{"formula": "TiTaSi₂", "sg": "Immm, #71", "case": "(100) face, 5.4 Å thick film", "xc": "PET-MAD-S 1.6 (machine-learned potential)", "γ_surf [J/m^2]": 2.1}